DFT results

| Formula | Space group | System | Method | Result |
|---|---|---|---|---|
| Ti3NbSe8 | P-6m2, No. 187 | - | r2SCAN meta-GGA | electronic density of states near the Fermi level (within about 0.4 eV) 0.607 states/eV per atom |
| Al3B2Sb5 | I-4m2, No. 119 | -4.5% isotropic strain within the (001) plane | HSE06 hybrid DFT | calculated minimum direct band gap 0.819 eV; average in-plane stress (tensile positive) -6.523 GPa |
| HgGa4As4S | R3m | +2.4% biaxial strain in the (10-10) plane | r2SCAN meta-GGA | total energy per atom referenced to zero strain 11.53 meV atom⁻¹; average in-plane stress (tensile positive) 3.282 GPa |
| BaVI4 | P2/m, No. 10 | - | PET-OMat-S+D3(BJ) (machine-learned potential) | G_Hill 7.86 GPa; modulus of elasticity (Hill average) 20.00 GPa; isotropic Poisson ratio (VRH) 0.273 |
| LiLaTe2 | R-3m, No. 166 | - | AM05 | directionally averaged hole effective mass (harmonic mean) 0.550 m_0; G_Hill 18.94 GPa; modulus of elasticity (Hill average) 47.77 GPa; stiffness matrix element C11 64.00 GPa; stiffness matrix element C12 20.59 GPa |
| PbSrInSbO6 | F-43m, No. 216 | - | HSE06 hybrid DFT | electron band mass 0.26 m_0 |
| ordered OsAl1.5Ga0.5 | C2, No. 5 | - | r2SCAN meta-GGA | enthalpy of formation -0.55 eV/atom |
| C22H24Se4 | P-1, No. 2 | at the lattice parameters of C22H24S4 | rVV10 | calculated E_gap 1.21 eV |